First-principles data

MACE-MPA-0 (machine-learned potential) predicts that ordered Hf0.25Zr0.75S2 (space group P-4m2) has a lowest zone-centre optic mode frequency (negative when imaginary) of -35.84 cm^-1.
DFT-LDA predicts that ordered Sn0.25Si0.75 (space group P3m1) has a lowest zone-centre optic mode frequency (negative when imaginary) of 71.47 cm^-1.
PBE+D3(BJ) gives AlCl3 (space group C2/m) (-1% biaxial strain in the (001) plane) a lowest zone-centre optic mode frequency (negative when imaginary) of 116.7 cm^-1 and an orientationally averaged electronic relative permittivity ε_r,∞ of 3.142.
DFT (PBEsol) gives ZnNiTe2 (space group P-3m1) a lowest zone-centre optic mode frequency (negative when imaginary) of 86.71 cm^-1.
MACE-MPA-0 (machine-learned potential) gives ordered HfS1.5Te0.5 (space group Ima2) a lowest zone-centre optic mode frequency (negative when imaginary) of 45.08 cm^-1.
DFT-LDA gives Ru a lowest zone-centre optic mode frequency (negative when imaginary) of 207.0 cm^-1.
GFN1-xTB (tight binding) gives InGaAs2 (space group P3m1) (+0.8% biaxial strain in the (0001) plane) a lowest zone-centre optic mode frequency (negative when imaginary) of 14.09 cm^-1.
SevenNet-0 (machine-learned potential) predicts that Th2Ag (space group I4/mcm) has a lowest zone-centre optic mode frequency (negative when imaginary) of 43.46 cm^-1.
MACE-MPA-0 (machine-learned potential) gives ordered MgSn0.5Si0.5N2 (space group Pc) a lowest zone-centre optic mode frequency (negative when imaginary) of 126.9 cm^-1.
DFT-LDA gives Li3Cd (space group Fm-3m) a lowest zone-centre optic mode frequency (negative when imaginary) of 191.8 cm^-1.
vdW-DF-C09 predicts that Pb2MgSe2Te (space group P-3m1) (+2.4% strain applied along the [0001] axis) has a lowest zone-centre optic mode frequency (negative when imaginary) of 53.40 cm^-1.
SevenNet-l3i5+D3(BJ) (machine-learned potential) gives ordered AlTe0.25Se0.25S0.5 (space group P3m1) a lowest zone-centre optic mode frequency (negative when imaginary) of 17.13 cm^-1.
SevenNet-l3i5 (machine-learned potential) predicts that Cu2OSe (space group R-3m) has a lowest zone-centre optic mode frequency (negative when imaginary) of -216.6 cm^-1.
DFT (PBE) gives ZrCo2 (space group Fd-3m) a lowest zone-centre optic mode frequency (negative when imaginary) of 99.25 cm^-1.
PBE+D3 predicts that SiSb2 (space group Pa-3) has a lowest zone-centre optic mode frequency (negative when imaginary) of 56.82 cm^-1.
DFT (PBEsol) gives Sr2ZrSnO6 (space group I4/m) a lowest zone-centre optic mode frequency (negative when imaginary) of -77.32 cm^-1.
PET-OMAD-S+D3(BJ) (machine-learned potential) gives Li2NaSb (space group Fm-3m) (constrained to the Li2NaBi lattice) a lowest zone-centre optic mode frequency (negative when imaginary) of 143.2 cm^-1.
PET-OMAD-S (machine-learned potential) predicts that ordered Zn0.5Hg0.5Se0.5Te0.5 (space group R3m) has a lowest zone-centre optic mode frequency (negative when imaginary) of 27.74 cm^-1.
DFT-LDA predicts that 1T-HfSe2 (space group P-3m1) has a lowest zone-centre optic mode frequency (negative when imaginary) of 93.80 cm^-1.
PET-OMat-S (machine-learned potential) gives ordered Cd0.375Hg0.375Zn0.25Se (space group Cmm2) (+2.4% equibiaxial strain in (001), other strain components zero) a lowest zone-centre optic mode frequency (negative when imaginary) of 23.61 cm^-1.
DFT (PBE) gives ordered Si0.5Ge0.5 (space group Pmma) (-1% (100) biaxial strain) a lowest zone-centre optic mode frequency (negative when imaginary) of 95.74 cm^-1.
DFT (PBEsol) predicts that AgH (space group P6_3mc) has a lowest zone-centre optic mode frequency (negative when imaginary) of 56.34 cm^-1, an orientationally averaged electronic relative permittivity ε_r,∞ of 10.77 and a direction-averaged n(0) of 3.281.
DFT (PBE) predicts that Mg5ZnS6 (space group R3) has a lowest zone-centre optic mode frequency (negative when imaginary) of 83.30 cm^-1.
GFN1-xTB (tight binding) gives SnSi7 (space group P-43m) (+1% uniaxial strain along [110]) a lowest zone-centre optic mode frequency (negative when imaginary) of 69.97 cm^-1.